Computed values

We ran optB88-vdW//rev-vdW-DF2 on the bond-breaking step CH3OH* → CH3O* + H* on fluorine-precovered molybdenum (110), 10.7 F nm⁻² (1.12 nm² cell) (remark: the same calculation in rev-vdW-DF2 missed its lab check on clean surfaces' barriers; the layer has a lower arrangement that the search missed; the barrier may be too high, as the path starts above the reactants' lowest state; counts from the reactant's rearranged layer; the top may be too high, as its layer is in a higher form than the reactant's; any barrier to entering the layer is left out) and found that its saddle-point energy with respect to the gaseous reactant is -0.28 eV.
When HCOOH(ad) → HCOO(ad) + H(ad) on Cp/Rh(111) (Cp precoverage 1.9 × 10¹⁴ cm⁻²) (1.57 nm² cell) is calculated with RPBE//rev-vdW-DF2 (remark: any barrier to entering the layer is left out), the saddle-point energy with respect to the gaseous reactant is 0.35 eV.
When SiI2(ads) → SiI(ads) + I(ads) on Ni-terminated δ-Ni2Si(100) (axes b < a < c) is calculated with r²SCAN+rVV10//rev-vdW-DF2 (remark: the same calculation in rev-vdW-DF2 missed its lab check; the saddle has no imaginary mode on a rigid slab; the top lies below the separated reactants or products), the saddle-point energy with respect to the gaseous reactant is -4.00 eV.
When the bond-breaking step BH3* → BH2* + H* on fluorine-precovered ruthenium (0001), 11.8 F nm⁻² (1.02 nm² cell) is calculated with RPBE//rev-vdW-DF2 (remark: the barrier may be too high, as the path starts above the reactants' lowest state; any barrier to entering the layer is left out), the saddle-point energy with respect to the gaseous reactant is 0.93 eV.
We ran optB88-vdW//rev-vdW-DF2 on the reaction Si3H8* → SiH3SiH2SiH2* + H* on Si-terminated ZrSi2(021) (axes c < a < b) (remark: the same calculation in rev-vdW-DF2 missed its lab check) and found that its saddle-point energy with respect to the gaseous reactant is -0.58 eV.
We ran RPBE//rev-vdW-DF2 on the reaction MoH2Cp2* → MoHCp2* + H* on Si-terminated tetragonal MoSi2(112) precovered with 15.7 Si per nm² (1.65 nm² cell) (remark: the barrier may be far too high, as the path may not begin at the reactant's lowest pose; the search may have missed a lower arrangement of the layer; the layer is metastable) and found that its saddle-point energy with respect to the gaseous reactant is 0.76 eV.
When the reaction Ir(EtCp)(cod)* → Ir(cod)* + (EtCp)* on Ir(111) precovered with 3.7 NH per nm² (1.61 nm² cell, cod: 1,5-cyclooctadiene) is calculated with RPBE//rev-vdW-DF2 (remark: the search may have missed a lower arrangement of the layer; any barrier to entering the layer is left out; the saddle is mainly another motion than the bond's breaking), the saddle-point energy with respect to the gaseous reactant is 2.35 eV.
We ran RPBE//rev-vdW-DF2 on the reaction SiCl2F2* → SiClF2* + Cl* on Ru/Si-terminated CsCl-type RuSi(110) and found that its saddle-point energy with respect to the gaseous reactant is 1.39 eV.
We ran r²SCAN+rVV10//rev-vdW-DF2 on HCHO* dissociation into CH2* and O* on the Si-terminated C49-TiSi2(021) surface (a < c < b) (remark: the same calculation in rev-vdW-DF2 missed its lab check) and found that its saddle-point energy with respect to the gaseous reactant is -1.44 eV.
We ran RPBE//rev-vdW-DF2 on N2* -> 2 N* on Al-terminated RuAl(100) and found that its saddle-point energy with respect to the gaseous reactant is 1.20 eV.
When the reaction HiPr-amd* → iPr-amd* + H* on Cu(111) (HiPr-amd: N,N'-diisopropylacetamidine, iPr-amd: N,N'-diisopropylacetamidinate) is calculated with RPBE//rev-vdW-DF2, the saddle-point energy with respect to the gaseous reactant is 1.80 eV.
We ran RPBE//rev-vdW-DF2 on *C2H4 → *CH2CH + *H on the N/Ti-terminated TiN(100) facet and found that its saddle-point energy with respect to the gaseous reactant is 1.54 eV.
We ran r²SCAN+rVV10//rev-vdW-DF2 on the reaction Cu(acac)2* → Cu(acac)* + acac* on Al-terminated θ-CuAl2(001) precovered with 5.5 CH3 per nm² (1.83 nm² cell, acac: acetylacetonate) (remark: the same calculation in rev-vdW-DF2 missed its lab check on clean surfaces' barriers; the saddle has no imaginary mode on a rigid slab; the surface itself rearranges; the layer rearranges into a higher form than its reference, and a lower one may exist) and found that its saddle-point energy with respect to the gaseous reactant is -3.24 eV.
We ran rev-vdW-DF2 on the decomposition of adsorbed SiI3N(C(CH3)(NCH(CH3)2))(CH(CH3)2) to adsorbed N,N'-diisopropylacetamidinate and adsorbed SiI3 on the silicon-terminated (111) surface of CoSi2 (iPr-amd: N,N'-diisopropylacetamidinate) (remark: this method missed its lab check) and found that its saddle-point energy with respect to the gaseous reactant is 1.66 eV.